Crystal  Space group  Method  Result
VRu₂Rh  P4/mmm  r²SCAN  plasma frequency 6.98 eV; rms Fermi velocity 5.20 ×10⁵ m/s; resistivity times mean free path 5.70 ×10⁻¹⁶ Ω m²; lowest plasma frequency 6.96 eV; highest plasma frequency 6.99 eV; resistivity times mean free path along best axis 5.69 ×10⁻¹⁶ Ω m²
Ca₂MgRuO₆  C2/m  r²SCAN  volume 11 Å³/atom
YNi₂Ga₃  P6/mmm  r²SCAN  interband ε2 (3 eV) 10; interband ε2 (5 eV) 9.6
La2MnFeO6  C2/m  r2SCAN+U  elastic constant (C46) -17.4 GPa
ThRh₂Cd  P4/mmm  r²SCAN  interband ε2 (0.5 eV) 17; interband ε2 (0.75 eV) 21; interband ε2 (1 eV) 20; interband ε2 (1.25 eV) 22; interband ε2 (1.5 eV) 23; interband ε2 (2 eV) 27
YbO(OH)  Pnma  r2SCAN shifted to the HSE06 gap  onset of direct absorption at 1 per μm 5.37 eV; calculated onset above band gap 0.31 eV; onset of direct absorption at 10 per μm 5.59 eV; direct absorption at 589 nm 0.00 per μm; efficiency of an ideal solar cell 0.5 μm thick by direct absorption 0.0 %
C₆H₇O₂P  Pna2₁  r2SCAN+rVV10 shifted to the HSE06 gap  onset of direct absorption at 1 per μm 5.05 eV; calculated onset above band gap 0.03 eV; onset of direct absorption at 10 per μm 5.08 eV; direct absorption at 589 nm 0.00 per μm; efficiency of an ideal solar cell 0.5 μm thick by direct absorption 0.0 %
ordered NaBr₀.₂₅Cl₀.₇₅O₃  R3  r²SCAN  hole mass (in the ab plane) 9.0 m_e; hole mass (along c) 13 m_e
PdCu₂  C2/m  r²SCAN  bulk modulus 170 GPa
NiVTe₄  P2/m  HSE  calculated band gap 0.0 eV
CsSb₂S₄  P-1  r2SCAN+rVV10  bulk modulus 22 GPa
CuSc₂SbO₆  R3  r²SCAN  shear modulus 53.8 GPa; Young's modulus 143 GPa; Poisson ratio 0.33; density 5.15 g/cm³; hydrostatic bulk modulus 137 GPa; universal anisotropy index 0.29